Simulation summary

Within WC, Zr₆VSb₂ (No. 189) is found to have a DOS near EF (about ±0.4 eV) of 0.859 states/eV per atom. Zr2Ti3NbN6 (Pmm2) was studied in DFT-PBEsol, where its DOS near EF (about ±0.4 eV) equals 0.410 states/eV per atom. The Sb_Sc[0] defect in ScAg₂Sb (No. 123) (32 atoms/cell) was studied in DFT-r2SCAN, where its DOS near EF (about ±0.4 eV) equals 0.299 states/eV per atom. Within HSEsol, the N_C defect (site 2 of 4) in NbTi₅C₆ (No. 10) (1 in every 24 substituted) is found to have a DOS near EF (about ±0.4 eV) of 0.171 states/eV per atom. Within DFT-PBEsol, the O_P defect (3-fold site) in VNiP (No. 189) (1 in every 9 substituted) is found to have a DOS near EF (about ±0.4 eV) of 0.945 states/eV per atom. Rh₇Pd (No. 225) was studied in DFT-r2SCAN, where its DOS near EF (about ±0.4 eV) equals 1.489 states/eV per atom. Within DFT-r2SCAN, the Sc_W defect in WRh₃ (No. 194) (1 in every 6 substituted) is found to have a DOS near EF (about ±0.4 eV) of 0.649 states/eV per atom. Within HISS, ZrNiGe₂ (No. 129) is found to have a DOS near EF (about ±0.4 eV) of 0.398 states/eV per atom. Within DFT-HSE06, the V_Zr[0] defect in a sheet of Zr₂TaSe₆ (36 atoms/cell) is found to have a DOS near EF (about ±0.4 eV) of 0.023 states/eV per atom. Within DFT-r2SCAN, the Mn_V defect in paramontroseite vanadium(IV) oxide (1 in every 8 substituted) is found to have a DOS near EF (about ±0.4 eV) of 0.357 states/eV per atom, a spin polarization ratio near the Fermi energy of 99.48 %, a net μ_spin per cell of 10 Bohr magnetons and a maximum spin magnetic moment on a single atom of 3.131 Bohr magnetons. Within DFT-PBEsol, the La_Sr defect in Sr₂Ag₄GaSn₃ (No. 21) (1 in every 6 substituted) is found to have a DOS near EF (about ±0.4 eV) of 0.442 states/eV per atom. Within DFT-PBEsol, the Sb_Ti defect in alpha-TiCr₂ (doped with 25% antimony) is found to have a DOS near EF (about ±0.4 eV) of 0.708 states/eV per atom. Within DFT-PBEsol, Ca substituting for Sr in Sr2Rh3Sn (R-3m) (1 in 8) is found to have a DOS near EF (about ±0.4 eV) of 0.662 states/eV per atom. Within DFT-r2SCAN, the V_Ga[0] defect (5-fold site) in LaRhNiGa₂ (No. 129) (30 atoms/cell) is found to have a DOS near EF (about ±0.4 eV) of 0.549 states/eV per atom. Mo substituting for Nb in Sc2NbZn (P4/mmm) (1 in 8) was studied in DFT-r2SCAN (remark: doubtful: the average over energy may be far from the value at the Fermi level itself, and can even change the other way), where its DOS near EF (about ±0.4 eV) equals 0.847 states/eV per atom. Within DFT-r2SCAN, the Mo_V[0] defect in V₂MoFe (No. 123) (32 atoms/cell) is found to have a DOS near EF (about ±0.4 eV) of 0.798 states/eV per atom. Within HSE12s, Rh₃BSn (No. 140) is found to have a DOS near EF (about ±0.4 eV) of 0.313 states/eV per atom. Within SG4, SrCo₂GeP (No. 107) is found to have a DOS near EF (about ±0.4 eV) of 0.629 states/eV per atom. A neutral Ag vacancy in MgYAgCu (F-43m) (32-atom cell) was studied in DFT-r2SCAN, where its DOS near EF (about ±0.4 eV) equals 0.639 states/eV per atom. Within DFT-HSE06, Ca₃YAl₈ (No. 156) is found to have a DOS near EF (about ±0.4 eV) of 0.436 states/eV per atom. The V_Zr[0] defect (16-fold site) in Zr₄ZnO₂ (No. 11) (28 atoms/cell) was studied in SG4, where its DOS near EF (about ±0.4 eV) equals 0.483 states/eV per atom. Within DFT-HSE06, the V_O[0] defect (next to 2 Nb) in Ba₃Nb₂TiO₉ (No. 164) (30 atoms/cell) is found to have a DOS near EF (about ±0.4 eV) of 0.273 states/eV per atom. Ir₂₇AuRh₄ (No. 65) was studied in DFT-HSE06, where its DOS near EF (about ±0.4 eV) equals 0.703 states/eV per atom. Within rVV10, the V_Bi[0] defect (site 3 of 3) in Ge₄Bi₃InTe₁₀ (No. 6) (36 atoms/cell) is found to have a DOS near EF (about ±0.4 eV) of 0.449 states/eV per atom.